DFT results

## MgCu2S2 (space group R-3m), on the lattice of MgCu2Se2
HSE12s results
calculated bandgap: 1.57 eV